Calculated properties

6-cation-layer unsupported (101) slab of anatase TiO2 (space group I41/amd), 2×1 cell, bare faces, 2 gallium in place of titanium and 1 oxygen vacancy per 39 Å² cell, dopants in the first cation layer from the surface
functional: r2SCAN on r2SCAN+rVV10 geometries
remark: the same calculation in r2SCAN+rVV10 missed its lab check
ΔE_seg(Ga) relative to the middle of the film, < 0 if favorable: -0.304 eV per Ga

the reaction CH2C(O)CHCC* → CH2CCHCC* + O* on Al-terminated NiAl(100)
functional: RPBE//rev-vdW-DF2
remark: not checked against measurements
reaction energy for separately adsorbed reactants and products: -0.23 eV

ferroelectric orthorhombic HfO2, C_O, q = +1, 4-coordinate O site, point group C1
functional: RPBE at r2SCAN's lattice
C-O bond distance at the defect site: 1.463 Å

bare rutile TiO2(110), ordered monolayer of C6H6O (R-OH → RO* + H*, R = phenyl, H* on a surface anion)
functional: rev-vdW-DF2
remark: not checked against measurements; sensitive to the slab's thickness; a small difference, which magnifies errors
ΔE_rxn per additional molecule for a coverage change from 2.61 to 3.49 nm⁻² (exothermic if negative): -1.3 eV

amorphous In-Ga-Zn oxide (In:Ga:Zn = 1:3:6), O atom (bonded to 2 Ga and 2 Zn; to 1 Ga and 2 Zn without the defect; 3.21 Å from the defect) at interstitial H (charge -1; as a hydroxyl; nearest metals Zn at 2.2 Å, Zn at 2.4 Å, Ga at 2.4 Å, Zn at 2.7 Å and Zn at 2.8 Å)
functional: LAK on r2SCAN geometries
remark: such values missed their lab check; a learned potential made the glass; metals trap two of the electrons, and in HSE06 such forms are almost never as stable as charge +1; includes a lasting rearrangement of the glass
C_Q(¹⁷O): 1.30 MHz

the gas-phase oxidative addition RhH(CO)3 + HBr → RhH2Br(CO)3
functional: PBE0-D3(BJ)//ωB97X-D3(BJ)
remark: the same calculation in ωB97M-V missed its lab check on transition metals' reaction enthalpies
enthalpy of reaction at 298 K: -55.9 kJ mol⁻¹

pristine Cu(110) surface, reaction ZnEt2 → ZnEt* + Et* (dissociative adsorption), A = 1.08 nm² per surface cell
functional: transition-state theory on rev-vdW-DF2//r2SCAN+rVV10
remark: r2SCAN+rVV10 missed its lab check on barriers
base-10 logarithm of the rate constant (s⁻¹) at 100 °C, with the adsorbed state as the initial state: 11.3
base-10 logarithm of the rate constant (s⁻¹) at 200 °C, with the adsorbed state as the initial state: 11.6
base-10 logarithm of the rate constant (s⁻¹) at 300 °C, with the adsorbed state as the initial state: 11.8
base-10 logarithm of the rate constant (s⁻¹) at 400 °C, with the adsorbed state as the initial state: 12.0

CH3OH(ads) → CH3(ads) + OH(ads) on Ir(111) at an acac precoverage of 3.1 nm⁻², 1.61 nm² cell, acac: acetylacetonate
functional: optB88-vdW//rev-vdW-DF2
remark: the same calculation in rev-vdW-DF2 missed its lab check on clean surfaces' barriers; the layer has a lower arrangement that the search missed; the search may have missed a lower arrangement of the layer; only an estimate, as no saddle converged; it binds differently on the clean surface; the clean surface's cell may differ in width
difference in gas-referenced transition-state energy between the covered and clean surfaces (covered − clean): -0.23 eV

O vacancy near the interface of SiO2 on the ±c polar faces of 4H-SiC, 3.1 Å into the amorphous SiO2 from interface 1, the Si face, (0001), of 4H-SiC against SiO2, total charge 0, reaction: Si-Si + a free H atom → Si• + H-Si, or a bridge of H
functional: r2SCAN
remark: one path at one site in one model; the reactants have a lower arrangement; not checked against measurements
forward reaction barrier: 0.70 eV
reaction energy ΔE_r (E_FS − E_IS): -1.25 eV

Si substituted at the Ta position in non-crystalline TaB2, mean of the per-site values
functional: r2SCAN
remark: not checked against measurements; a learned potential made the glass
substitutional formation energy referenced to bulk Si and bulk Ta: 3.12 eV

gas-phase abstraction Hf(N(CH3)2)3Cp + CH3 → Hf(CH3NCH2)(N(CH3)2)2Cp + CH4
functional: ωB97X-D3(BJ)
activation entropy at 298 K and 1 bar relative to the separated reactants on the doublet surface: -145.5 J/(mol K)
zero-point energy correction to the activation enthalpy from separated reactants (doublet pathway): -1.2 kJ mol⁻¹

initially bare TiN(100), after 5.6 exchanges per nm² of N for O, one impact of a neutral 25 eV Ar atom, impacting along the normal, in-plane distances 1.02 Å from the uppermost O and 1.35 Å from Ti 0.2 Å below the top, at 0 K
functional: r2SCAN molecular dynamics
remark: not checked against measurements; one trajectory, not a mean
reflected Ar kinetic energy: 4.11 eV
ratio of outgoing to incoming kinetic energy for scattered argon: 16.4 %
exit angle of the scattered Ar from the surface normal: 14 °
scattering angle θ of reflected argon (from the direction of incidence): 166 °